Computed values

B1 Ni1 O5 Sb1 (space group C2/c)
functional: HSE06 hybrid DFT
calculated band gap E_g: 4.64 eV

Al1 Ge4 Sr2 Zn3 (space group P-4m2)
functional: r2SCAN meta-GGA
compression modulus: 64 GPa

La2YbSnO6 (space group R-3)
functional: r2SCAN meta-GGA
minimum tin–oxygen bond distance d_min: 2.07 Å
minimum ytterbium–oxygen bond distance d_min: 2.29 Å
minimum lanthanum–oxygen bond distance d_min: 2.37 Å

Br4 Fr1 (space group P21/c)
functional: r2SCAN+rVV10
principal component of the electric field gradient at the francium site: 4.85 ×10²¹ V/m²
EFG asymmetry parameter η at the Fr site: 0.96

Na2MnAlS4 (space group I-4)
functional: r2SCAN shifted to the HSE06 gap
calculated absorption threshold measured from the band-gap energy: 0.11 eV
lowest photon energy with direct absorption coefficient α_dir ≥ 10 μm⁻¹: 1.94 eV
direct contribution to the absorption coefficient at 589 nm: 15 per μm
theoretical maximum power conversion efficiency of a 0.5 μm thick solar cell from direct absorption: 23.9 %

Ge1 Sn1 Sr1 Zn2 (space group I4mm)
functional: r2SCAN meta-GGA
ħω_p: 3.73 eV
square root of the mean-square Fermi velocity: 7.68 ×10⁵ m/s
electrical resistivity times electron MFP: 29.2 ×10⁻¹⁶ Ω m²
ħω_p,min: 2.87 eV
maximum plasma energy ħω_p: 4.10 eV
electrical resistivity times electron mean free path (ρ·λ) for transport along the best axis: 25.6 ×10⁻¹⁶ Ω m²

Al1 O3 Ti1 (space group P1)
functional: r2SCAN+U
AFM ordering temperature (T_N): 25 K
magnetic ordering temperature in the mean-field approximation: 131 K
asymptotic Curie temperature: 123 K
magnon bandwidth: 145 meV
speed of the fastest magnons: 3.9 km/s
magnon velocity (minimum): 0.53 km/s

Ba1 La1 Rh1 Sr2 (space group P4/mmm)
functional: r2SCAN meta-GGA
bulk resistivity times mean free path along the axis where the product is largest: 37.9 ×10⁻¹⁶ Ω m²
spin polarization of the current: -41 %

Ga1 Pt1 Sn1 (space group F-43m), 119Sn Mössbauer spectrum
functional: r2SCAN meta-GGA
isomer shift at Sn nuclei (CaSnO3 or SnO2 standard): 1.80 mm/s
Sn quadrupole splitting: 0.00 mm/s

BeSO4·4H2O (space group I-4c2)
functional: HSE06 hybrid DFT
calculated min. direct gap: 7.54 eV
calculated E_gap with SO coupling: 7.41 eV

Br8 Cu2 Pu1 (space group C2/m)
functional: r2SCAN+rVV10
electron effective mass at 15° from the normal to the bc plane: 4.0 m₀
effective electron mass at 15° to the c direction: 8.7 m₀

o-dysprosium manganite
functional: HSE06 hybrid DFT
remark: 4f moments left out
largest sphere-integrated Mn moment magnitude: 3.32 μB

Cr1 O6 Pa1 Zr1 (space group P-31c)
functional: r2SCAN+U
avg. spin mag. moment per Cr (own + induced): 3 μB

Ge2 Hg1 I4 (space group R-3m)
functional: r2SCAN+rVV10
hole eff. mass (ab plane): 1.7 m₀
effective hole mass along the crystallographic c axis: 0.81 m₀

Ga1 La6 Sn2 (space group P-62m)
functional: r2SCAN meta-GGA
calculated E_gap with SO coupling: 0.00 eV

CaMg3In2 (space group C2/m)
functional: r2SCAN meta-GGA
reflectivity (450 nm): 71 %
reflectivity (550 nm): 71 %
reflectivity (633 nm): 70 %
reflectivity (650 nm): 69 %